Relaxed structures from a DFT study of a Ga dangling bond (backed by three N) near the interface of SiO2 on the polar faces of Al0.25Ga0.75N

They can include metastable forms and reference structures, such as a clean host or a free molecule. Learned potentials proposed many of the starting structures, and made any amorphous part.

A reaction's end (Al20FGa59H7N75O74Si33), relaxed in HSE06:
269
Lattice="11.4786 0 0 -0.4415 11.4701 0 0.8757 -0.6175 24.9292" pbc="T T T"
N 2.272 8.833 0.439
N 8.463 7.176 0.495
N 4.588 11.054 0.579
N 9.369 4.153 0.674
N 6.211 4.886 0.735
N 3.266 5.71 0.703
N 0.13 6.439 0.689
N 5.395 7.924 0.676
N 1.001 3.386 0.838
N 10.723 9.555 0.833
N 7.746 10.312 0.839
N 1.845 0.405 0.862
N 10.338 1.131 0.926
N 7.188 1.898 0.861
N 4.1 2.687 0.948
Ga 7.996 5.401 1.242
Ga 1.89 7.024 1.247
Ga 10.263 7.705 1.222
Ga 4.064 9.29 1.202
Ga 6.756 0.078 1.337
Ga 3.709 0.84 1.301
Ga 11.122 4.691 1.321
Ga 7.185 8.505 1.301
Al 1.019 10.056 1.268
Al 0.559 1.649 1.448
Ga 8.975 2.389 1.392
Ga 2.754 3.968 1.409
Al 4.988 6.166 1.361
Al 9.453 10.848 1.417
Ga 5.874 3.165 1.489
N 7.995 5.441 3.228
N 1.936 7.002 3.233
N 10.236 7.71 3.197
N 7.119 8.474 3.244
N 4.07 9.217 3.202
N 1.064 9.973 3.185
N 6.732 0.081 3.286
N 3.688 0.846 3.274
N 0.591 1.637 3.31
N 8.931 2.4 3.333
N 2.77 3.99 3.341
N 11.131 4.682 3.265
N 4.969 6.209 3.26
N 9.405 10.784 3.291
N 5.869 3.199 3.4
Al 5.383 7.977 3.849
Ga 10.742 9.49 3.839
Ga 1.912 0.317 3.857
Ga 10.282 1.118 3.896
Ga 7.168 1.866 3.949
Ga 4.081 2.648 3.928
Ga 0.994 3.433 3.925
Ga 9.353 4.203 3.905
Al 6.279 4.968 3.906
Al 3.225 5.739 3.887
Ga 0.128 6.471 3.851
Ga 8.474 7.212 3.874
Al 2.347 8.747 3.856
Ga 7.617 10.265 3.888
Ga 4.533 11.008 3.9
N 1.893 0.325 5.806
N 10.269 1.106 5.828
N 6.279 4.961 5.801
N 3.193 5.741 5.786
N 0.144 6.438 5.821
N 8.477 7.233 5.825
N 5.369 8.011 5.759
N 2.362 8.723 5.776
N 10.727 9.496 5.788
N 7.571 10.295 5.842
N 7.143 1.829 5.882
N 4.068 2.639 5.868
N 0.955 3.438 5.856
N 9.398 4.207 5.85
N 4.549 10.992 5.866
Ga 0.565 1.616 6.425
Ga 8.933 2.39 6.425
Ga 2.74 3.952 6.443
Al 11.14 4.687 6.43
Al 1.888 6.967 6.388
Ga 10.259 7.718 6.427
Al 4.093 9.234 6.427
Ga 1.016 10.006 6.415
Ga 9.376 10.775 6.396
Al 6.718 0.075 6.452
Ga 3.656 0.832 6.452
Ga 5.849 3.176 6.47
Ga 8.032 5.451 6.492
Ga 4.962 6.233 6.489
Ga 7.128 8.493 6.467
N 6.707 0.093 8.345
N 8.923 2.379 8.342
N 11.136 4.654 8.313
N 1.891 6.941 8.275
N 4.121 9.201 8.34
N 9.367 10.766 8.326
N 3.621 0.869 8.416
N 0.587 1.568 8.365
N 5.814 3.212 8.426
N 2.769 3.909 8.381
N 7.981 5.427 8.446
N 10.227 7.733 8.376
N 7.087 8.463 8.434
N 1.013 10.055 8.383
N 5.008 6.227 8.478
Al 1.882 0.346 8.945
Ga 10.248 1.092 8.924
Al 4.072 2.668 8.93
Ga 0.111 6.445 8.919
Ga 2.331 8.708 8.921
Ga 7.159 1.894 8.995
Ga 0.987 3.378 8.995
Ga 9.366 4.156 8.99
Ga 3.213 5.688 9.045
Ga 10.69 9.524 8.962
Ga 7.598 10.269 8.965
Ga 4.517 11.002 8.977
Al 6.267 4.937 9.12
Ga 8.457 7.215 9.069
Al 5.376 7.985 9.127
N 10.24 1.102 10.826
N 4.046 2.672 10.789
N 0.135 6.459 10.829
N 1.883 0.342 10.888
N 7.215 1.894 10.934
N 0.949 3.29 10.938
N 9.375 4.092 10.905
N 2.291 8.66 10.859
N 10.697 9.561 10.949
N 7.622 10.28 10.88
N 3.163 5.703 11.004
N 8.488 7.221 11.038
N 4.477 10.982 10.968
N 6.273 4.915 11.078
N 5.311 8.054 11.104
Ga 3.681 0.905 11.285
Ga 1.031 10.001 11.33
Al 1.833 6.922 11.45
Ga 6.724 0.107 11.491
Al 0.487 1.528 11.483
Al 8.974 2.351 11.519
Ga 11.143 4.647 11.474
Ga 10.297 7.721 11.508
Ga 9.349 10.832 11.498
Ga 5.798 3.068 11.59
Ga 2.708 3.868 11.624
Ga 8.108 5.378 11.668
Ga 7.162 8.538 11.664
Al 3.906 9.287 11.677
Ga 4.933 6.202 11.776
O 11.708 0.937 13.097
O 5.257 2.166 13.12
O 9.322 2.149 13.208
H 2.715 3.764 13.155
O 11.277 5.065 13.226
F 10.945 8.056 13.181
O 2.976 9.533 13.192
O 6.893 -0.097 13.253
O 1.693 6.944 13.279
O 8.622 5.269 13.399
O 7.529 8.925 13.42
H 0.78 7.263 13.52
O 4.985 6.144 13.616
O 9.067 11.061 13.647
Si 10.312 1.089 13.898
H 1.933 6.192 13.857
Si 7.49 10.421 13.996
Si 10.012 5.192 14.198
Si 5.335 2.41 14.711
Si 3.171 9.322 14.803
O 6.462 3.572 14.928
Si 4.312 6.376 15.057
O 3.67 7.841 15.124
O 4.333 10.374 15.091
O 3.832 2.817 15.176
O 10.166 3.968 15.236
O 3.014 5.332 15.163
O 10.119 6.505 15.181
O 10.711 1.457 15.42
O 6.983 10.531 15.533
O 1.223 3.297 15.643
O 5.806 1.19 15.657
Si 2.749 3.835 15.792
O 1.877 9.529 15.783
Si 5.932 -0.39 15.934
Si 11.144 2.941 15.972
O 7.885 5.534 16.067
Si 7.256 4.028 16.251
O 5.254 6.31 16.393
Si 9.055 6.653 16.371
O 8.706 8.242 16.581
O 10.94 9.69 16.711
O 8.285 2.918 16.814
Si 1.008 9.414 17.156
O 3.055 3.948 17.348
O 6.147 4.139 17.435
Si 9.504 9.388 17.42
O 5.154 10.683 17.452
O 10.778 3.005 17.559
O 8.599 10.707 17.73
Si 5.753 5.658 17.814
O 9.626 6.209 17.821
O 1.108 7.968 17.937
Si 9.247 2.917 18.127
O 1.51 10.559 18.212
O 7.067 6.242 18.613
Si 3.207 4.666 18.763
O 4.504 5.64 18.827
O 9.92 8.893 18.909
Si 5.508 -0.386 19.005
O 9.091 1.56 18.965
O 1.915 5.599 18.995
Si 8.595 5.755 18.989
Si 8.564 0.047 19.077
O 8.791 4.146 19.095
O 4.553 0.918 19.162
Si 1.457 7.115 19.296
O 6.999 0.064 19.375
Si 1.756 -0.353 19.732
O 3.418 3.442 19.773
O 4.564 9.766 19.831
O 2.132 1.204 19.926
O 2.693 7.875 19.998
Si 3.61 1.877 20.078
Si 10.044 9.824 20.234
O 11.274 10.853 20.172
O 11.691 6.905 20.335
O 9.041 6.462 20.361
O 8.752 10.763 20.366
Si 3.352 9.156 20.725
O 2.24 10.325 20.789
Si 10.302 7.126 21.122
O 10.168 8.716 21.38
O 4.314 1.927 21.527
O 5.758 -0.236 22.103
O 3.657 8.693 22.259
Si 5.216 1.175 22.609
O 10.168 6.476 22.637
O 5.347 4.212 23.208
O 1.57 7.303 23.227
O 6.152 8.635 23.157
O 11.477 4.251 23.285
O 2.745 4.706 23.327
O 6.408 1.949 23.39
O 10.17 1.914 23.377
O 8.767 4.109 23.371
O 7.401 6.259 23.391
O 1.519 0.871 23.503
O 4.67 6.617 23.535
Si 2.693 8.383 23.545
Ga 5.992 10.369 23.522
O 8.176 -0.565 23.578
O 8.723 8.33 23.555
O 10.308 10.351 23.644
O 4.096 0.656 23.74
Ga 7.004 3.726 23.716
Ga 1.177 5.566 23.664
Si 8.956 6.749 23.685
O 1.981 9.858 23.669
Si 10.189 3.458 23.787
Si 4.193 5.082 23.83
Si 6.145 7.232 23.829
Ga 11.252 0.594 23.875
Si 2.688 -0.061 24.034
Si 8.835 9.852 24.002
H 1.903 2.745 24.743
H 11.545 9.036 24.744
H 8.023 1.251 24.767
H 5.077 2.107 24.866

A reaction's end (Al20FGa59H7N75O74Si33), relaxed in HSE06:
269
Lattice="11.4786 0 0 -0.4415 11.4701 0 0.8757 -0.6175 24.9292" pbc="T T T"
N 8.484 7.166 0.483
N 2.293 8.825 0.452
N 4.612 11.048 0.595
N 9.391 4.144 0.686
N 6.229 4.878 0.749
N 3.285 5.701 0.719
N 0.152 6.432 0.707
N 5.412 7.917 0.69
N 10.743 9.551 0.844
N 7.77 10.306 0.848
N 1.871 0.4 0.87
N 10.358 1.121 0.933
N 7.209 1.889 0.877
N 1.021 3.377 0.851
N 4.122 2.678 0.959
Ga 10.282 7.699 1.231
Ga 4.085 9.285 1.223
Ga 3.733 0.832 1.323
Ga 11.143 4.684 1.34
Ga 8.017 5.396 1.251
Ga 1.912 7.017 1.269
Ga 7.207 8.497 1.309
Al 1.04 10.051 1.281
Ga 6.78 0.07 1.36
Ga 8.997 2.38 1.408
Ga 2.775 3.957 1.425
Al 5.008 6.158 1.378
Al 9.473 10.841 1.437
Al 0.58 1.639 1.461
Ga 5.894 3.157 1.509
N 8.014 5.436 3.237
N 1.957 6.998 3.249
N 10.256 7.706 3.206
N 4.093 9.212 3.219
N 1.086 9.968 3.195
N 6.756 0.072 3.306
N 3.71 0.84 3.291
N 0.61 1.626 3.32
N 8.955 2.389 3.348
N 11.152 4.673 3.283
N 4.991 6.205 3.275
N 7.142 8.469 3.255
N 9.426 10.779 3.307
N 5.89 3.193 3.418
N 2.792 3.982 3.354
Ga 1.933 0.31 3.877
Ga 10.307 1.108 3.925
Ga 1.018 3.419 3.941
Ga 9.369 4.194 3.916
Al 6.299 4.964 3.926
Al 3.248 5.732 3.901
Ga 0.147 6.467 3.865
Ga 8.495 7.207 3.889
Al 5.406 7.972 3.869
Al 2.369 8.746 3.873
Ga 10.766 9.486 3.856
Ga 7.643 10.257 3.915
Ga 4.555 11.005 3.924
Ga 7.19 1.859 3.969
Ga 4.102 2.641 3.953
N 1.916 0.318 5.819
N 6.296 4.961 5.822
N 3.216 5.737 5.794
N 0.163 6.433 5.833
N 8.499 7.229 5.839
N 5.394 8.007 5.78
N 2.386 8.727 5.789
N 10.754 9.496 5.801
N 10.296 1.094 5.857
N 7.165 1.823 5.901
N 4.086 2.635 5.891
N 0.981 3.42 5.867
N 9.408 4.196 5.858
N 7.601 10.289 5.871
N 4.572 10.993 5.886
Ga 8.957 2.377 6.446
Al 11.157 4.667 6.418
Al 1.916 6.969 6.39
Ga 10.28 7.727 6.441
Al 4.118 9.234 6.449
Ga 1.039 10.007 6.447
Ga 9.41 10.763 6.44
Al 6.742 0.068 6.477
Ga 3.67 0.826 6.484
Ga 0.595 1.599 6.466
Ga 5.869 3.171 6.488
Ga 2.759 3.955 6.465
Ga 8.052 5.45 6.509
Ga 4.975 6.231 6.518
Ga 7.153 8.486 6.497
N 11.148 4.617 8.285
N 1.92 6.95 8.266
N 6.737 0.085 8.368
N 3.632 0.868 8.443
N 0.621 1.544 8.409
N 8.945 2.359 8.364
N 5.832 3.209 8.442
N 2.784 3.925 8.402
N 10.256 7.747 8.389
N 4.155 9.208 8.356
N 1.041 10.058 8.406
N 9.413 10.746 8.377
N 8 5.431 8.465
N 5.011 6.23 8.515
N 7.12 8.454 8.468
Ga 0.134 6.417 8.835
Al 4.079 2.67 8.945
Ga 2.355 8.718 8.939
Al 1.913 0.32 9.049
Ga 10.279 1.081 8.965
Ga 7.174 1.889 9.01
Ga 1.008 3.365 9.005
Ga 9.383 4.145 8.983
Ga 10.757 9.52 9.046
Ga 7.632 10.262 8.995
Ga 4.534 11.016 8.999
Al 6.276 4.937 9.132
Ga 3.203 5.708 9.098
Ga 8.503 7.215 9.098
Al 5.4 7.99 9.152
N 0.144 6.377 10.704
N 4.041 2.702 10.79
N 2.354 8.665 10.842
N 10.264 1.089 10.873
N 0.963 3.281 10.944
N 9.38 4.079 10.892
N 7.663 10.274 10.911
N 1.922 0.315 11.009
N 7.218 1.892 10.954
N 4.504 11.012 10.978
N 6.271 4.92 11.088
N 3.111 5.752 11.088
N 8.571 7.219 11.09
N 5.352 8.066 11.144
N 10.783 9.538 11.073
Ga 3.72 0.946 11.406
Ga 11.154 4.629 11.431
Ga 6.751 0.097 11.499
Al 0.52 1.528 11.529
Al 8.977 2.352 11.523
Al 1.733 6.996 11.466
Ga 10.447 7.672 11.488
Ga 9.397 10.808 11.536
Ga 5.786 3.063 11.58
Ga 8.118 5.367 11.65
Al 3.931 9.321 11.63
Ga 2.7 3.888 11.655
Ga 7.22 8.531 11.697
Ga 1.153 9.943 11.666
Ga 4.917 6.211 11.792
O 0.686 7.761 12.775
O 5.127 2.054 13.062
O 2.812 9.757 13.122
O 11.679 1.12 13.179
O 9.244 2.215 13.23
H 2.708 3.709 13.178
O 11.265 5.181 13.161
O 6.858 -0.143 13.267
O 8.596 5.193 13.383
O 7.619 8.933 13.452
O 4.991 6.076 13.627
O 9.475 -0.33 13.674
H 0.574 7.465 13.681
Si 10.253 1.179 13.919
Si 7.502 10.433 14.013
Si 10.005 5.226 14.14
F 11.356 9.881 14.07
Si 5.241 2.309 14.66
O 3.279 7.702 14.686
Si 3.084 9.293 14.695
O 6.395 3.462 14.825
Si 4.159 6.365 14.968
O 10.04 6.621 15.038
H 11.2 9.861 15.009
O 4.473 10.02 14.986
O 3.766 2.725 15.187
O 10.206 4.08 15.246
O 3.011 5.236 15.228
O 10.585 1.517 15.469
O 5.653 1.04 15.563
O 6.988 10.526 15.555
O 1.182 3.238 15.689
Si 2.713 3.761 15.827
O 7.777 5.63 15.902
O 1.982 9.579 15.867
Si 5.44 10.95 15.873
Si 11.092 2.982 16.001
Si 7.153 4.111 16.095
Si 8.974 6.715 16.246
O 5.073 6.575 16.331
O 8.719 8.321 16.516
O 11.01 9.677 16.604
O 8.188 3.052 16.741
O 5.989 4.299 17.208
Si 1.068 9.411 17.2
O 2.988 3.845 17.397
Si 9.545 9.44 17.354
O 4.986 10.614 17.379
O 10.67 3.082 17.573
O 8.692 10.788 17.635
Si 5.63 5.803 17.675
O 9.517 6.222 17.692
O 1.126 7.95 17.927
Si 9.118 3.006 18.075
O 1.464 10.561 18.273
O 6.97 6.341 18.472
O 4.429 5.687 18.738
Si 3.182 4.647 18.759
O 10.017 8.991 18.833
Si 5.449 -0.433 18.933
O 8.923 1.632 18.88
Si 8.481 5.83 18.884
Si 8.541 0.078 18.97
O 8.64 4.222 19.047
O 1.88 5.57 19.02
O 4.561 0.911 19.139
O 6.977 -0.054 19.209
Si 1.429 7.092 19.305
Si 1.752 -0.326 19.796
O 3.479 3.462 19.801
O 4.517 9.745 19.805
O 2.162 1.224 19.951
O 2.64 7.869 20.026
Si 3.651 1.886 20.08
O 8.954 6.559 20.236
Si 10.038 9.884 20.201
O 11.271 10.911 20.25
O 11.617 6.917 20.285
O 8.744 10.822 20.264
Si 3.331 9.143 20.74
O 2.236 10.328 20.829
Si 10.218 7.15 21.056
O 10.087 8.742 21.317
O 4.371 1.914 21.516
O 5.795 -0.253 22.106
O 3.665 8.673 22.261
O 10.091 6.466 22.546
Si 5.251 1.158 22.613
O 5.361 4.199 23.226
O 1.582 7.297 23.24
O 6.154 8.628 23.174
O 11.469 4.289 23.289
O 2.762 4.688 23.343
O 6.437 1.937 23.397
O 10.212 1.919 23.377
O 8.778 4.1 23.387
O 7.397 6.253 23.396
O 1.544 0.86 23.509
O 4.673 6.607 23.549
Ga 6.016 10.364 23.542
O 8.2 -0.572 23.582
O 8.738 8.326 23.561
Si 2.712 8.37 23.562
O 10.33 10.343 23.637
O 4.121 0.647 23.735
Ga 7.018 3.714 23.735
Ga 1.204 5.56 23.686
Si 8.952 6.74 23.672
O 2.009 9.849 23.68
Si 10.207 3.46 23.799
Si 4.208 5.069 23.849
Si 6.147 7.226 23.846
Ga 11.276 0.586 23.885
Si 2.715 -0.069 24.043
Si 8.859 9.847 24.012
H 8.041 1.242 24.784
H 1.924 2.737 24.757
H 11.564 9.036 24.755
H 5.097 2.095 24.877
